Compound  Symmetry  Case  Functional  Remark  Result
gaseous AlF3(PMe3)  -  name: trifluoro(trimethylphosphine)aluminium  ωB97M-V//ωB97X-D3(BJ)  -  P(3p) character of the hole left by vertical ionisation 46 %; F(2p) character of the hole left by vertical ionisation 19 %; C(2p) character of the hole left by vertical ionisation 11 %; H(1s) character of the hole left by vertical ionisation 9 %; P(3s) character of the hole left by vertical ionisation 5 %; RMS radius of the vertically ionized orbital 2.0 Å
amorphous HfO₂ with 6.7 OH groups/nm²  -  Cl atom (in Cl4MoO; bonded to Mo; one of 3 alike) of reacted MoOCl4 (split into Cl3MoO (on O) and Cl (on Hf)), at a coverage of 0.84/nm²  r²SCAN on r²SCAN+rVV10 geometries  one small patch, and a learned potential made the glass; other products may be lower; less sure, as electrons probably drifted into a level that the hole pulls down  q_Bader(Cl) with the core hole (hole charge included) 0.12 e; gain in QTAIM electron population of the adsorbate due to the core hole (exaggerates the charge transfer) 0.26
neutral Se atom interacting with a neutral Os atom in vacuum  -  most stable electronic state found  scalar-relativistic r²SCAN  -  highest occupied orbital eigenvalue εH at 0.35 Å -3.72 eV; highest occupied orbital eigenvalue εH at 0.4 Å -4.35 eV; highest occupied orbital eigenvalue εH at 0.45 Å -4.27 eV; highest occupied orbital eigenvalue εH at 0.5 Å -4.45 eV; highest occupied orbital eigenvalue εH at 0.6 Å -4.24 eV; highest occupied orbital eigenvalue εH at 0.7 Å -4.38 eV
Sc-doped wurtzite GaN with Sc on 29.2% of cation sites  -  σ = 0, single SQS configuration, Ga₃₄Sc₁₄N₄₈  r²SCAN+rVV10  -  ECN of Ga 4.0; mean bond length around Ga 1.957 Å; ECN of Sc 4.0; mean bond length around Sc 2.077 Å; ECN of N 3.9; mean bond length around N 1.984 Å
amorphous InGaZnO₄  -  O atom (neighbours Ga at 1.92 Å (which has 4 O), Zn at 1.97 Å (4 O), In at 2.13 Å (5 O), Zn at 2.25 Å (5 O); 2.48 Å from the defect) at an O vacancy (charge 0; the missing O was bonded to 3 In and 1 Ga; nearest metals Ga at 1.8 Å, In at 2.0 Å, In at 2.3 Å, In at 2.6 Å and Ga at 3.6 Å)  LAK on r²SCAN geometries  such values missed their lab check; a learned potential made the glass; it may ionize in a larger cell  C_Q(¹⁷O) 1.91 MHz; EFG asymmetry parameter η 0.55
bare Cu(100) surface  -  O atom (bonded to 4 Cu of the surface) of reacted O3 (split into O (on Cu) and O2 (on Cu)), at a coverage of 0.99/nm²  RPBE ΔSCF on r²SCAN+rVV10 geometries  other products may be lower  O 1s core-electron binding energy (CEBE) from EF on a scale anchored to one measured line 529.12 eV
intralayer Mo interstitial in free-standing monolayer 2H-WSe₂  -  -  rev-vdW-DF2  such values missed their lab check  ε(2+/+) − Ev -0.29 eV; Ec − ε(2+/+) 1.89 eV; vacuum-aligned ε(+2/+1) -5.61 eV
Mo(110) with a (2×1) array of threefold-coordinated O adatoms at a coverage of 0.5 ML  -  reaction BuSH → SBu* + H* (by S-H scission, with the H going to the surface's O; BuSH = butanethiol), supercell area of 1.12 nm²  RPBE//r²SCAN+rVV10  r2SCAN+rVV10 missed its lab check on barriers  barrier height measured from the adsorbed state 0.32 eV; ΔE‡ relative to the separated reactants 0.35 eV
amorphous oxide with a metal composition of In:Ga:Zn = 1:3:2  -  Zn atom (neighbours O at 2.00, 2.00, 2.04, 2.13 and 2.31 Å; nearest metal Ga at 2.92 Å), non-defective cell, melt-quench realization 1  HSE06 ΔSCF on r²SCAN geometries  not checked against measurements; a learned potential made the glass  ΔBE(Zn 2p) relative to the Zn mean in the defect-free film 0.01 eV
reaction Ru(EtCp)* + O* → Ru(cyclo[C(CH2CH2)CHCHCHCH])* + OH* on Ru(10-11)  -  -  harmonic transition-state theory on optB88-vdW//rev-vdW-DF2  the same calculation in rev-vdW-DF2 missed its lab check on barriers  log10 of the forward rate constant in s⁻¹ at 200 °C, per site at unit coverages -3.9; log10 of the forward rate constant in s⁻¹ at 300 °C, per site at unit coverages -1.1; log10 of the forward rate constant in s⁻¹ at 400 °C, per site at unit coverages 0.9; log10 kb (s⁻¹ per site, unit coverages) at 300 °C 3.3
β-Si₃N₄(0001) with 6.0 NH₂/nm² and 6.0 NH/nm²  -  band of the C-H stretch of CH3 bonded to N (the 3rd highest in wavenumber of 4 such; one mode per cell) at the reacting site after the step N-H* + Hf(NEtMe)4 → N-Hf(NEtMe)3* + HNEtMe, simulation cell of 1.5 nm²  rev-vdW-DF2  not checked against measurements; the product may have lower forms  surface-normal component of the infrared intensity per cell 39 km/mol
wurtzite ZnO  P63mc  N on O's site, net spin 1 μB at charge 0 and 0 μB at charge -1  HSE  this level is far from its measurements; such barriers missed their lab check, and real ones can be far lower  classical barrier to electron trapping by the defect in charge state 0, from configuration-coordinate curves 0.05 eV; Marcus barrier for electron capture in charge state 0 0.07 eV; Marcus-theory energy barrier to hole capture, initial charge -1 0.17 eV